Computed values

Task: estimate the r²SCAN+rVV10 with dielectric-dependent hybrid r²SCAN band edges result for I-42d MgGeAs2(001) on I-42d CdSnP2(100), fit 3 (remark: not checked against measurements).
Answer: Ev(MgGeAs2) - Ev(CdSnP2) 0.15 eV and Ec(MgGeAs2) - Ec(CdSnP2) 0.54 eV

Q: What does r²SCAN+rVV10 give for P-3m1 BaMg2P2(0001) on P-3m1 Tm2O2S(0001)?
A: The work of separation per unit area is 0.77 J m⁻², the shortest interatomic distance across the interface is 2.10 Å and the interfacial dipole is 0.16 eV.

Task: estimate the r²SCAN+rVV10 result for tetragonal BaTiO3(100) with an IrO2(110) overlayer (remark: this method failed a lab check: work of separation).
Answer: work of separation per unit area 2.15 J m⁻²

Q: What does r²SCAN with HSE06 band edges give for crystalline TaN deposited on HfO2 (remark: a learned potential made the glass; doubtful)?
A: The barrier height ΦBp is 3.233 eV.

Q: What does r²SCAN+rVV10 give for Fm-3m Pd(110) on Pnma Bi2S3(100)?
A: The shortest interatomic distance across the interface is 2.28 Å and the interfacial dipole is 0.09 eV.

Q: What does r²SCAN with HSE06 band edges give for NbGa3 on a 3C-SiC(110) substrate (remark: this method failed its lab check)?
A: The barrier height ΦBn is 0.78 eV and the barrier height ΦBp is 1.45 eV.

Task: estimate the r²SCAN+rVV10 result for GeS(100) with a Tm(10-10) overlayer.
Answer: shortest interatomic distance across the interface 2.65 Å and interfacial dipole -0.22 eV

Q: What does r²SCAN+rVV10 give for GaAs(100) with an YN(100) overlayer?
A: The work of separation per unit area is 1.18 J m⁻², the shortest interatomic distance across the interface is 1.95 Å and the interfacial dipole is -1.81 eV.